Calculated properties

formula; symmetry; system; theory; remark; result
Sr2IrSi3; Fmmm; -; DFT (r2SCAN); -; "field gradient Vzz (Ir) 32.4 ×10²¹ V/m²; field gradient's asymmetry (Ir) 0.02; quadrupole coupling size (Ir) 640 MHz; highest NQR line (Ir) 320 MHz"
ThCr₂B₆; Immm, #71; -; HSE06+SOC; -; "undoped Seebeck coefficient (a, 300 K) 6 μV/K; undoped Seebeck coefficient (a, 600 K) 14 μV/K; undoped Seebeck coefficient (a, 900 K) 18 μV/K; undoped Seebeck coefficient (b, 300 K) 5 μV/K; undoped Seebeck coefficient (b, 600 K) 13 μV/K; undoped Seebeck coefficient (b, 900 K) 19 μV/K"
IrSbS; Pca21; -; DFT (r2SCAN); signs depend on the cell's orientation; electrons' part of the Pockels coefficient (r33) 0.03 pm/V
Cs₂Hg₂GeBr₄; I4/mmm, #139; -; r2SCAN+rVV10; -; "field gradient Vzz (Hg) -22.4 ×10²¹ V/m²; field gradient's asymmetry (Hg) 0.00"
LaHf₂Ir₂; I4/mmm, #139; -; DFT (r2SCAN); -; "quadrupole coupling size (Hf) 1752 MHz; highest NQR line (Hf) 375 MHz; field gradient Vzz (Ir) -20.0 ×10²¹ V/m²; field gradient's asymmetry (Ir) 0.00; quadrupole coupling size (Ir) 394 MHz; highest NQR line (Ir) 197 MHz"
2D heterostructure PbFI/BiClTe; -; -; r2SCAN+rVV10; -; interface dipole -0.058 eV
Ti₄PtIn; C2/m, #12; -; DFT (r2SCAN); -; "field gradient Vzz (Pt) -17.4 ×10²¹ V/m²; field gradient's asymmetry (Pt) 0.69"
C₁₂H₁₄IN₆O₂S; P-1, #2; -; r2SCAN+rVV10; -; "energy above hull 181 meV/atom; cohesive energy 4.75 eV/atom; density 1.90 g/cm³; formation energy with spin-orbit coupling -0.188 eV/atom"
CoIrAl2; Fm-3m; -; DFT (r2SCAN); -; "colour CIELAB (a*) 3; colour CIELAB (b*) 4; colour CIELAB (C*) 5"
ZnS (zinc(II) sulfide); P3m1, #156; n-type carriers; HSE06+SOC; -; "Seebeck coefficient at 900 K (doping 1e+18 per cm³) -431 μV/K; Seebeck coefficient at 900 K (doping 1e+19 per cm³) -239 μV/K; Seebeck coefficient at 900 K (doping 1e+20 per cm³) -88 μV/K"
Cr₃Rh; Pm-3n, #223; -; r2SCAN+SOC; -; magnetic anisotropy energy -0.25 meV per magnetic atom
C₄H₅LiO₂; C2/c, #15; hole carriers; r2SCAN+SOC; -; Seebeck coefficient at 600 K (doping 1e+21 per cm³) 116 μV/K
Hf₃Mn₂Rh; P4/mmm, #123; -; DFT (r2SCAN); -; mean spins with what they induce (Mn) 0.34 μB
CsZnVCl6; C2; -; r2SCAN+U+rVV10 shifted to the HSE06 gap; -; onset of direct absorption at 10 per μm 4.64 eV
V₂RhPt₅; Amm2, #38; -; DFT (r2SCAN); -; field gradient's asymmetry (Rh) 0.06
Li2Mg3Pt2Ga; P-4m2; -; DFT (r2SCAN); -; "field gradient Vzz (Li) 0.02 ×10²¹ V/m²; field gradient Vzz (Pt) 5.94 ×10²¹ V/m²; field gradient's asymmetry (Pt) 0.71"